Calculations on an isolated pair of neutral Li and Mo atoms (lowest electronic state found, the interaction energy over the bare nuclei's repulsion) with scalar-relativistic r2SCAN (remark: not checked against measurements) yield a screening function (1.4 Å apart) of 0.00488, a screening function (1.5 Å apart) of 0.00389, a screening function (1.6 Å apart) of 0.00304, a screening function (1.8 Å apart) of 0.00162, a screening function (2 Å apart) of 0.000576 and a screening function (2.2 Å apart) of -0.000184.
Calculations on an isolated pair of neutral O and Rh atoms (lowest electronic state found, head-on collision, by centre-of-mass energy) with scalar-relativistic PBE0 (remark: not checked against measurements) yield a distance of closest approach (at 1 eV) of 1.334 Å, a distance of closest approach (at 3 eV) of 1.290 Å, a distance of closest approach (at 10 eV) of 1.188 Å, a distance of closest approach (at 30 eV) of 1.034 Å, a distance of closest approach (at 100 eV) of 0.826 Å and a distance of closest approach (at 300 eV) of 0.642 Å.
Calculations on the reaction Ti(NH2)Cl* → Ti(HCl)(NH)* on N/Ti-terminated TiN(100) with harmonic transition-state theory on rev-vdW-DF2 (remark: this method missed its lab check on barriers) yield a log10 of the forward rate constant in s⁻¹ (200 °C) of -17.2, a log10 of the forward rate constant in s⁻¹ (300 °C) of -11.6, a log10 of the forward rate constant in s⁻¹ (400 °C) of -7.7 and a log10 of the backward rate constant in s⁻¹ (300 °C) of 12.0.
With r2SCAN-D4/SMD//B3LYP-D4 with 12 explicit outer waters, we obtain for [Cu(NH$_3$)$_3$(H$_2$O)$_2$]²⁺(aq) ⇌ [Cu(NH$_3$)$_3$(OH)(H$_2$O)]⁺(aq) + H⁺(aq) (remark: the same calculation in ωB97M-V/SMD missed its lab check; the method's mean absolute error on like measurements is 2.6 log units) a pKa at 25 °C of 6.0.
With r2SCAN, we obtain for an O atom (bonded to 3 In and 1 Zn; 2.74 Å from the defect) at interstitial H (charge +1; as a hydroxyl; nearest metals Zn at 2.4 Å, In at 2.7 Å, Ga at 2.8 Å, In at 2.8 Å and Zn at 3.0 Å) in amorphous InGaZnO_x (In/Ga/Zn molar ratio 5/1/3) (remark: such values missed their lab check; a learned potential made the glass) a quadrupole coupling C_Q of ¹⁷O of -2.89 MHz and a field-gradient asymmetry η of 0.51.
Calculations on $\mathrm{Cu_{N}}$ in ZrN (space group Fm-3m, #225) with r2SCAN (remark: not checked against measurements) yield a solution energy (against bulk Cu and N2) of 5.83 eV.
Calculations on the second transition state in the aqueous oxidation of the Ge-H bond of Ge(OH)3-H by H2O2 (3 further explicit waters, etchant at 1 mol/L, multistep oxidation; at this point: H-O forms, Ge-H breaks and O-O breaks) with B3LYP-D4/C-PCM yield a Ge-H distance (bond to the leaving group) of 1.613 Å and a magnitude of the imaginary frequency of 718 cm-1.
With r2SCAN ΔSCF on r2SCAN+rVV10 geometries, we obtain for a surface N atom (bonded to 4 Al; 2.5 Å below the surface's top heavy atom; one of 12 alike) of AlN(0001) surface with 3/4 of the topmost Al atoms terminated by NH$_2$ and the remaining 1/4 by NH$_3$ (remark: its lab check passed, but had no case like this; the slab has an unscreened polarization field) a core-level N 1s binding energy (from the vacuum level, calibrated to one measured line) of 400.50 eV and a final-state (screening) part of the N 1s shift (relative to the substrate's own line) of 0.13 eV.
With r2SCAN + T-matrix and Boltzmann transport, we obtain for $\mathrm{Sb_{P}}$ in cubic AlP (neutral, 1e20 defects/cm³) (remark: this method missed its lab check) a mean phonon-defect scattering rate from the mass change alone (1 THz) of 0.45 ns⁻¹, a mean phonon-defect scattering rate from the mass change alone (1.5 THz) of 3.3 ns⁻¹, a mean phonon-defect scattering rate from the mass change alone (2 THz) of 19 ns⁻¹, a mean phonon-defect scattering rate from the mass change alone (3 THz) of 220 ns⁻¹, a mean phonon-defect scattering rate from the mass change alone (4 THz) of 76 ns⁻¹ and a mean phonon-defect scattering rate from the mass change alone (6 THz) of 52 ns⁻¹.
Calculations on the reaction O-[C3H9Si]* + Hf(NMe2)4 → O-Hf(NMe2)3* + [C3H9Si]NMe2 (Hf(NMe2)4 = tetrakis(dimethylamido)hafnium) at a full inhibitor layer of (diethylamino)trimethylsilane (bound by SiMe3(NEt2) + H* → SiC3H9* + C4H11N; 2.5 per nm²) on a-HfO$_2$ with an OH site density of 6.7 sites/nm² (1.19 nm² cell, gas at 10 Pa) with transition-state theory on optB88-vdW//r2SCAN+rVV10 (remark: not checked against measurements; an unconfirmed saddle; one patch of a glass that a learned potential made; other bonds change too; with estimated vibrations) yield a log10 of the net rate per site in s⁻¹, ignoring competing reactions (150 °C) of -17.2, a log10 of the net rate per site in s⁻¹, ignoring competing reactions (250 °C) of -15.4 and a log10 of the net rate per site in s⁻¹, ignoring competing reactions (350 °C) of -14.1.
Calculations on decomposition of adsorbed CF$_3$C(O)$_2$CC(CF$_3$)O to adsorbed CC(CF$_3$)O and adsorbed CF$_3$C(O)O on the Rh(211) surface with harmonic transition-state theory on r2SCAN+rVV10//rev-vdW-DF2 (remark: the same calculation in rev-vdW-DF2 missed its lab check on barriers; the slab's lower magnetic state isn't used) yield a log10 of the forward rate constant in s⁻¹ (200 °C) of 10.1, a log10 of the forward rate constant in s⁻¹ (300 °C) of 10.7, a log10 of the forward rate constant in s⁻¹ (400 °C) of 11.1 and a log10 of the backward rate constant in s⁻¹ (300 °C, per site at unit coverages) of -6.6.
With RPBE ΔSCF on r2SCAN+rVV10 geometries, we obtain for a Cl atom (in Cl3Ti; bonded to Ti, and to Ru of the surface; one of 3 alike) of reacted TiCl4 (split into Cl3Ti (on Al and Ru) and Cl (on Al and Ru)) on bare RuAl(110) surface (coverage 1.00 per nm²) (remark: not checked against measurements; other products may be lower) a core-level Cl 2p3/2 binding-energy shift (relative to Cl bonded to Ti in gaseous TiCl4, after adding the adsorbate-free surface's work function) of -2.59 eV.
With PBE0-D3(BJ), we obtain for the gas-phase reaction Si(nPr)Cl3 + HF → SiFCl3 + C3H8 a reaction enthalpy at 298 K of -107.2 kJ/mol and a reaction entropy at 298 K and 1 bar of 14 J/(mol K).
Calculations on pseudomorphic In$_{0.5}$Ga$_{0.5}$P on GaAs(001) (interface 2) with HISS (remark: the alloy is an ordered stand-in; not checked against measurements) yield a conduction band offset (CBM of In0.5Ga0.5P less that of GaAs) of 0.14 eV.
With r2SCAN+rVV10, we obtain for a polar o-phase (Pca21) ZrO$_2$ (101) film with 8 layers of metal ions and vacuum on both sides (polar axis c, with 1 × (3 O replaced by 2 N) on each face per 37 Å² cell, faces named by its polarization as cut) (remark: not checked against measurements; the film left that phase as it relaxed, and what it became depends on the search) an effective coordination number in cation layer 7 (counted from the polarization's positive face) of 6.2 and an effective coordination number in cation layer 8 (counted from the polarization's positive face) of 4.8.
Calculations on a Si atom (bonded to 4 Cl) of gaseous silicon tetrachloride (SiCl4) (isolated molecule) with r2SCAN+rVV10 yield a bond length Si-Cl of 2.02 Å.
With harmonic transition-state theory on RPBE//rev-vdW-DF2, we obtain for decomposition of adsorbed Ni(PF$_3$)$_4$ to adsorbed Ni(PF$_3$)$_3$ and adsorbed PF$_3$ on Ni/Si-terminated NiSi(111) (remark: the reactant is unbound in this method, so this means little) a log10 of the forward rate constant in s⁻¹ (200 °C) of -5.0, a log10 of the forward rate constant in s⁻¹ (300 °C) of -2.1 and a log10 of the forward rate constant in s⁻¹ (400 °C) of -0.1.
Calculations on the reaction Hf(NO3)4 → HfN4O12* (with its ring open) at a full inhibitor layer of (dimethylamino)trimethylsilane (bound by SiMe3(NMe2) → SiC5H14N* + ½ H2; 2.0 per nm²) on bare W(110) (1.48 nm² cell, gas at 10 Pa) with transition-state theory on optB88-vdW//r2SCAN+rVV10 (remark: not checked against measurements; an upper limit; other bonds change too; the adsorbed precursor is ionized, so this holds only at about one per cell; the inhibitors move aside, over an unknown barrier; with estimated vibrations) yield a log10 of the net rate per site in s⁻¹, ignoring competing reactions (150 °C) of 4.1, a log10 of the net rate per site in s⁻¹, ignoring competing reactions (250 °C) of 4.0 and a log10 of the net rate per site in s⁻¹, ignoring competing reactions (350 °C) of 4.0.
Calculations on a single gas-phase pair of neutral Al and Sc atoms (lowest electronic state found, relative to the separate atoms) with scalar-relativistic MP2 (remark: not checked against measurements) yield an interaction energy (0.15 Å apart) of 9679.4 eV, an interaction energy (0.2 Å apart) of 5546.2 eV, an interaction energy (0.25 Å apart) of 3490.8 eV, an interaction energy (0.3 Å apart) of 2380.6 eV, an interaction energy (0.35 Å apart) of 1697.5 eV and an interaction energy (0.4 Å apart) of 1194.5 eV.
With PBEsol, we obtain for the band of the wag of SiH2 bonded to two Si (one mode per cell) at the reacting site before the step SiH2* → Si* + H2(g) (bridging the two atoms of one dimer (Si and Si)) on otherwise clean Si(001)-2×1 (2.4 nm² cell) (remark: not checked against measurements; rough, from few k-points) an infrared intensity (per cell, summed over both in-plane directions) of 16 km/mol.
Calculations on Ag at the coincidence interface of Cu(111) with Si-terminated 3C-SiC(111) (one solute atom per 0.72 nm², matched at 13:9 surface cells, rotated by 13.9°, SiC strained by -1.4% and -1.4%) with r2SCAN (remark: not checked against measurements; an idealized interface, with no sites tried inside the SiC) yield a segregation energy from a substitutional site in bulk Cu (negative if bound) (most stable site) of -0.09 eV.
Calculations on the reaction CuI* + Al* → AlI* + Cu* on Cu(111) with rev-vdW-DF2 (remark: close to its periodic image, so may depend on the cell's size) yield a Cu-I distance in the transition state (breaking bond) of 4.58 Å, a I-Al distance in the transition state (forming bond) of 3.25 Å, a magnitude of the transition state's imaginary frequency (rigid slab) of 29 cm-1 and a net Bader charge on the adsorbate in the transition state of 0.39 e.
With r2SCAN, we obtain for $\mathrm{Cu_{Ga}}$ in zinc-blende GaAs (charge -2) a displacement of Cu from the lattice site of 0.00 Å.
With transition-state theory on optB88-vdW//r2SCAN+rVV10 (no better than guessing on published processes), we obtain for the initial uptake of HfCl4 after the inhibitor butanal (100 Pa; a layer with a one-molecule gap in each cell wherever it stays) on bare Co(0001) versus amorphous SiO2 with 4.1 OH per nm² (precursor at 10 Pa) (remark: r2SCAN+rVV10 missed its lab check on sticking probabilities; first steps on ideal surfaces, not a film's selectivity; one patch of a glass that a learned potential made; the limits are for a further step that takes 1 s or no time; the slab has a lower form; this approach missed its lab check on selectivity; uptake on Co(0001) is rough) a lower limit of log10 of the uptake rate on Co(0001) over that on SiO2 (350 °C) of -10.1 and a upper limit of log10 of the uptake rate on Co(0001) over that on SiO2 (350 °C) of -8.6.
With r2SCAN, we obtain for Cl at the Σ11 (113)[1-10] symmetric tilt grain boundary in fcc Ir (substituting for Ir, 2.72 solute atoms per nm²) a shortest Cl-Ir distance of 2.28 Å, a Bader charge of the Cl solute of -0.33 e and an expansion normal to the boundary, relative to the clean one of 0.06 Å.
Calculations on CH$_2$CH* → CH$_2$C* + H* on Pt(111) with harmonic transition-state theory on optB88-vdW//rev-vdW-DF2 (remark: the same calculation in rev-vdW-DF2 missed its lab check on barriers) yield a log10 of the forward rate constant in s⁻¹ (200 °C) of 7.8, a log10 of the forward rate constant in s⁻¹ (300 °C) of 8.7, a log10 of the forward rate constant in s⁻¹ (400 °C) of 9.4 and a log10 of the backward rate constant in s⁻¹ (300 °C, per site at unit coverages) of 6.3.
Calculations on the gas-phase EI fragmentation pathway HCOOH + e⁻ → HOCO + H⁺ + 2e⁻ (parent molecule: formic acid) with CCSD(T)//ωB97X-D3(BJ) yield a thermochemical threshold energy at 0 K of 17.85 eV.
Calculations on a Sn atom (in C4H12N2Sn, which has no bond to the surface; bonded to 2 N) of reacted Sn(NMe2)4 (split into C4H12N2Sn (with no bond to the surface), C2H6N (on Si) and C3H9N (with CH3 from the slab, with no bond to the surface)) on α-cristobalite SiO$_2$(101) surface with 2.4 OSi(CH3)3 and 2.4 OH groups per nm² (coverage 0.61 per nm²) with HSE06 ΔSCF on r2SCAN+rVV10 geometries (remark: its lab check passed, but had no case like this; one of several forms of this termination; its calibration, in a metal, may not carry over; other products may be lower) yield a core-level Sn 3d5/2 binding energy (from the vacuum level of the adsorbate-free surface, calibrated to one measured line) of 490.11 eV.
Calculations on a-In-Zn-O (In:Zn = 2:1) containing an H_i defect with HSE06 (relaxed in HSE06) (remark: a learned potential made the glass; probably too shallow; leaves out levels buried in the valence band; some of its traps are shallow in r2SCAN, and may ionise in a larger cell) yield a standard deviation over sites of the filled Kohn-Sham level of H (charge -1) of 0.22 eV.
Calculations on the gas-phase dissociative electron attachment e⁻ + TiCpMe → TiCp⁻ + CH3 with B2GP-PLYP-D3(BJ)//ωB97X-D3(BJ) (remark: not checked against measurements; a ground state's spin is unsure) yield a thermochemical threshold energy at 0 K of 2.51 eV.
With r2SCAN-D4/SMD//B3LYP-D4, we obtain for Si–O bond cleavage in Si(OSiH$_3$)$_2$F-OSiH$_3$ (SiO$_2$ cluster model) by two HF molecules in aqueous solution (3 further explicit waters, etchant at 1 mol/L, its parts already together, associative path) (remark: this method missed its lab check) a Gibbs energy of the reactant complex relative to the separated reactants (25 °C) of 31.4 kJ/mol, a Gibbs energy of the first transition state relative to the separated reactants (Si-F forms and H transfer, 25 °C) of 55.3 kJ/mol, a Gibbs energy of the first intermediate relative to the separated reactants (adduct, 25 °C) of 30.8 kJ/mol, a Gibbs energy of the second transition state relative to the separated reactants (2 H transfers, 25 °C) of 39.8 kJ/mol, a Gibbs energy of the second intermediate relative to the separated reactants (adduct, 25 °C) of 44.8 kJ/mol and a Gibbs energy of the third transition state relative to the separated reactants (Si-O breaks, 25 °C) of 57.3 kJ/mol.
Calculations on the cleavage of cyclo[CH(SiCl)CHCHCHCH]* to give C5H5* and SiCl* over Si-terminated IrSi(011) (unit cell with b < a < c) with RPBE//rev-vdW-DF2 (remark: not checked against measurements) yield a reaction energy (each species adsorbed separately) of -0.15 eV.